Simulation summary

3C polytype of SiC (F-43m) with indium substituting for 3.7% of the carbon at a dopant density of 1.8×10²¹ cm⁻³, periodic charge-neutral doping, pristine r2SCAN lattice constants, SOC not included / HSE06 on r2SCAN geometries (remark: not checked against measurements; dopant states pin the Fermi level, so the carrier count is an estimate) / calculated mean energy of the second-lowest majority-spin impurity band in the gap above the valence band edge: 1.90 eV / calculated bottom of the second majority-spin impurity band from the bottom of the gap, above the valence-band edge: 1.50 eV / calculated top of the second-lowest majority-spin impurity band in the gap above the valence band edge: 2.20 eV / filling of the second-lowest majority-spin impurity band in the gap: 100 %